Calculated properties

When PtAu [R-3m] is calculated with GGA-PBEsol, the near-Fermi-level density of states (DOS, window half-width ≈ 0.4 eV) is 0.703 states/eV per atom.

When hexagonal HfZrIn [No. 194] is calculated with revTPSS, the near-Fermi-level density of states (DOS, window half-width ≈ 0.4 eV) is 0.999 states/eV per atom.

When tetragonal TaAu [No. 123] is calculated with HSE, the near-Fermi-level density of states (DOS, window half-width ≈ 0.4 eV) is 0.510 states/eV per atom and the maximum phonon frequency at Γ (simulation cell) is 162.9 cm-1.

When trigonal SnGePb [No. 156] is calculated with DFT-LDA, the near-Fermi-level density of states (DOS, window half-width ≈ 0.4 eV) is 0.210 states/eV per atom.

When hexagonal Zr3C2Si [No. 194] is calculated with r²SCAN, the near-Fermi-level density of states (DOS, window half-width ≈ 0.4 eV) is 0.277 states/eV per atom.

When hexagonal ZrTiN2 [No. 174] is calculated with HISS, the near-Fermi-level density of states (DOS, window half-width ≈ 0.4 eV) is 0.433 states/eV per atom.

When orthorhombic MnPd2PtO6 [No. 65] is calculated with GGA-PBEsol, the near-Fermi-level density of states (DOS, window half-width ≈ 0.4 eV) is 0.378 states/eV per atom, the spin polarisation in the vicinity of the Fermi level is -24.56 %, the maximum phonon frequency at Γ (simulation cell) is 724.9 cm-1 and the maximum site-projected spin moment is 3.415 μB.

When tetragonal Mn8B3C [No. 89] is calculated with PBEsol+SOC, the near-Fermi-level density of states (DOS, window half-width ≈ 0.4 eV) is 1.060 states/eV per atom.

We ran HSE on tetragonal Ca2IrAgN [No. 123] and found that its near-Fermi-level density of states (DOS, window half-width ≈ 0.4 eV) is 0.341 states/eV per atom.

We ran WC on rhombohedral HfZrMo3Cr [No. 160] and found that its near-Fermi-level density of states (DOS, window half-width ≈ 0.4 eV) is 0.671 states/eV per atom and its E_mix (ref. Hf2Mo3Cr and Zr2Mo3Cr, both R-3m) is 0.498 meV/atom.

When TaMo5 [P2/m] is calculated with r²SCAN+SOC, the near-Fermi-level density of states (DOS, window half-width ≈ 0.4 eV) is 0.489 states/eV per atom.

We ran WC on YZrN2 [C2/m] and found that its near-Fermi-level density of states (DOS, window half-width ≈ 0.4 eV) is 0.249 states/eV per atom.

When TiCrRu2Ir4 [P4/mmm] is calculated with DFT-LDA, the near-Fermi-level density of states (DOS, window half-width ≈ 0.4 eV) is 0.861 states/eV per atom.

When orthorhombic TiNiB4 [No. 65] is calculated with TM, the near-Fermi-level density of states (DOS, window half-width ≈ 0.4 eV) is 0.306 states/eV per atom.

We ran r²SCAN on Hf2Zr2VMoNi2 [I4mm] and found that its near-Fermi-level density of states (DOS, window half-width ≈ 0.4 eV) is 0.818 states/eV per atom, its spin polarisation in the vicinity of the Fermi level is -13.34 %, its maximum phonon frequency at Γ (simulation cell) is 222.3 cm-1, its maximum site-projected spin moment is 2.318 μB and its E_mix (ref. HfZrMoNi and HfZrVNi, both P4mm) is -18.53 meV/atom.

When orthorhombic Co4RuWSi4 [No. 65] is calculated with HSE, the near-Fermi-level density of states (DOS, window half-width ≈ 0.4 eV) is 0.497 states/eV per atom, the Hill-averaged shear modulus GH is 53.78 GPa, the Young's modulus (Voigt–Reuss–Hill average) is 150.2 GPa, the maximum phonon frequency at Γ (simulation cell) is 541.3 cm-1, the polycrystalline Poisson's ratio ν (Hill average) is 0.396 and the speed of sound (longitudinal, polycrystalline) is 5.963 km/s.

When monoclinic La3FeRu2Co6 [No. 12] is calculated with HSE12, the near-Fermi-level density of states (DOS, window half-width ≈ 0.4 eV) is 0.435 states/eV per atom, the spin polarisation in the vicinity of the Fermi level is -19.29 %, the maximum site-projected spin moment is 3.176 μB and the E_mix (ref. LaRuCo2 and LaFeCo2, both R-3m) is 1.323 meV/atom.

We ran GGA-PBEsol on rhombohedral NiMo3Se8 [No. 148] and found that its near-Fermi-level density of states (DOS, window half-width ≈ 0.4 eV) is 0.616 states/eV per atom, its spin polarisation in the vicinity of the Fermi level is -12.80 %, its Hill-averaged shear modulus GH is 54.08 GPa, its Young's modulus (Voigt–Reuss–Hill average) is 140.0 GPa, its elastic tensor component C11 is 181.6 GPa and its elastic tensor component C12 is 82.48 GPa.

When monoclinic Re3FeB4 [No. 6] is calculated with GGA-PBEsol, the near-Fermi-level density of states (DOS, window half-width ≈ 0.4 eV) is 0.581 states/eV per atom, the spin polarisation in the vicinity of the Fermi level is -16.40 %, the Hill-averaged shear modulus GH is 151.4 GPa, the Young's modulus (Voigt–Reuss–Hill average) is 397.9 GPa, the maximum phonon frequency at Γ (simulation cell) is 827.1 cm-1 and the maximum site-projected spin moment is 1.207 μB.

When 1T-palladium diselenide [No. 164] is calculated with r²SCAN+D3(BJ), the near-Fermi-level density of states (DOS, window half-width ≈ 0.4 eV) is 0.371 states/eV per atom.

When tetragonal TaPd [No. 129] is calculated with optPBE-vdW, the near-Fermi-level density of states (DOS, window half-width ≈ 0.4 eV) is 0.686 states/eV per atom.

Experiment gives unstrained MnPd (CuAuI type, P4/mmm) an ordered moment of 4.4 μB (for Mn, 298 K, neutron diffraction). We ran HSE on L10 MnPd [P4/mmm] (+3% uniaxial strain along [001]) and found that its near-Fermi-level density of states (DOS, window half-width ≈ 0.4 eV) is 0.245 states/eV per atom, its maximum phonon frequency at Γ (simulation cell) is 209.4 cm-1, its maximum site-projected spin moment is 4.524 μB, its E_strained − E_unstrained is 4.173 meV/atom and its uniaxial tensile stress (negative in compression) is 2.857 GPa.

When monoclinic IrRh3Cu [No. 8] is calculated with r²SCAN+D3(BJ), the near-Fermi-level density of states (DOS, window half-width ≈ 0.4 eV) is 1.081 states/eV per atom.

When WTlOI2Br2 [C2/m] is calculated with optB86b-vdW, the near-Fermi-level density of states (DOS, window half-width ≈ 0.4 eV) is 0.566 states/eV per atom.